DFT results

With revPBE, we obtain for ordered Ta<sub>0.5</sub>Nb<sub>0.5</sub>C (P-6m2, #187) a DOS within ~0.2 eV of E<sub>F</sub> of 0.430 states/eV per atom and a mean magnitude of the group velocity on the Fermi surface of 6.202 10⁵ m/s. With DFT-r2SCAN, we obtain for a nanosheet of SnTaSe<sub>4</sub> (P2/m, #10) (layer number N = 1) a DOS within ~0.2 eV of E<sub>F</sub> of 0.398 states/eV per atom.